When the reaction NH3(g) → NH2* + H* (dissociative adsorption; NH2 goes to the Ga atom and H to the P atom) at two bonded surface atoms (bare Ga and bare P) on clean GaP(110) slab (1.25 nm² cell) is calculated with HSE06-D3(BJ)//r2SCAN+rVV10 (remark: r2SCAN+rVV10 missed its lab check on barriers), the activation energy from the adsorbed state is 2.05 eV, the E(TS) − E(separated reactants) is 0.59 eV and the energy barrier in the reverse direction is 1.10 eV.